Simulation summary

We ran RPBE on cobalt on a lattice site (Co(Ni)) in Ni (nickel) and found that its m_loc (solute) is 1.8 Bohr magnetons and its total magnetization change on defect formation is 1.2 Bohr magnetons. We ran DFT (r2SCAN) on Co on Nb's site next to a vacancy of Nb in Nb (Im-3m) (in the lowest form on its migration path) and found that its m_loc (solute) is 1.4 Bohr magnetons and its total magnetization change on defect formation is 0.4 Bohr magnetons. We ran DFT (PBEsol) on zirconium on a lattice site (Zr(Co)) in alpha-cobalt and found that its m_loc (solute) is -0.3 Bohr magnetons and its total magnetization change on defect formation is -4.8 Bohr magnetons. We ran RPBE on chromium on a lattice site (Cr(Ag)) in Ag (silver) and found that its m_loc (solute) is 4.0 Bohr magnetons and its total magnetization change on defect formation is 4.3 Bohr magnetons. When vanadium (V, which isn't a vacancy) on Cu's site in Cu (Fm-3m) is calculated with RPBE, the m_loc (solute) is 2.0 Bohr magnetons and the total magnetization change on defect formation is 2.8 Bohr magnetons. We ran DFT (PBEsol) on W on Au's site in Au (Fm-3m) and found that its m_loc (solute) is 0.0 Bohr magnetons and its total magnetization change on defect formation is 0.0 Bohr magnetons. We ran RPBE on a silicon-vacancy complex (v(Ti)–Si(Ti)) in α-titanium (in the lowest-energy configuration along its migration path) and found that its m_loc (solute) is 0.0 Bohr magnetons and its total magnetization change on defect formation is 0.0 Bohr magnetons. When indium on a lattice site (In(Fe)) in bcc iron is calculated with RPBE, the m_loc (solute) is -0.1 Bohr magnetons and the total magnetization change on defect formation is -1.5 Bohr magnetons. When Co on Rh's site in Rh (Fm-3m) is calculated with RPBE, the m_loc (solute) is 1.9 Bohr magnetons and the total magnetization change on defect formation is 2.8 Bohr magnetons.